DFT results

Within MS-PBEl, MoS2 (P63mc) is found to have a DOS within ~0.2 eV of E$_F$ of 0.413 states/eV per atom. TiTa$_4$Mo (C2/m) (ε = +1.5% along [100], all other strain components zero) was studied in PBEsol, where its DOS within ~0.2 eV of E$_F$ equals 1.334 states/eV per atom, its energy relative to the unstrained structure equals 3.485 meV per atom and its applied uniaxial stress (σ > 0 for tension) equals 4.169 GPa. Within rev-vdW-DF2, Nb7Pt (P4/mmm) (remark: doubtful: the average over energy may be far from the value at the Fermi level itself, and can even change the other way) is found to have a DOS within ~0.2 eV of E$_F$ of 0.780 states/eV per atom. V2CO (R3m) was studied in OFR2, where its DOS within ~0.2 eV of E$_F$ equals 0.701 states/eV per atom and its average Fermi velocity equals 2.983 10⁵ m/s. Within HSE06, AgZr$_3$ (P$\bar{6}$m2) is found to have a DOS within ~0.2 eV of E$_F$ of 0.836 states/eV per atom and an average Fermi velocity of 3.726 10⁵ m/s. Within r2SCAN, TiVSi (P4/nmm) (+2% uniaxial strain along [100], other dimensions held) is found to have a DOS within ~0.2 eV of E$_F$ of 0.529 states/eV per atom, an energy relative to the unstrained structure of 3.287 meV per atom and an applied uniaxial stress (σ > 0 for tension) of 3.511 GPa. Within r²SCAN+SOC, RbLiZnF6 (P312) (on the lattice of RbLiHgF6) (remark: doubtful: a missing or small moment may come from starting with too little spin, or none) is found to have a DOS within ~0.2 eV of E$_F$ of 1.210 states/eV per atom. Within HSE06, Pt$_5$ZnSe (P4/mmm) is found to have a DOS within ~0.2 eV of E$_F$ of 0.145 states/eV per atom. ScZrV$_2$Sb$_2$ (I4mm) was studied in PBEsol, where its DOS within ~0.2 eV of E$_F$ equals 0.540 states/eV per atom, its G$_{Hill}$ equals 56.93 GPa, its Young's modulus E in the Hill approximation equals 148.4 GPa, its elastic modulus C$_{11}$ equals 167.1 GPa, its elastic modulus C$_{12}$ equals 98.73 GPa and its elastic modulus C$_{13}$ equals 97.36 GPa. Within vdW-DF-cx, YRe2Ga2C (P4/mmm) is found to have a DOS within ~0.2 eV of E$_F$ of 0.446 states/eV per atom. Within LDA, ScTiPt$_2$ (P4/mmm) (using the ScTiNi$_2$ cell parameters) is found to have a DOS within ~0.2 eV of E$_F$ of 1.019 states/eV per atom and an average Fermi velocity of 4.332 10⁵ m/s. Within PBEsol, LaMg$_6$Al$_2$ (P4/mmm) is found to have a DOS within ~0.2 eV of E$_F$ of 0.412 states/eV per atom.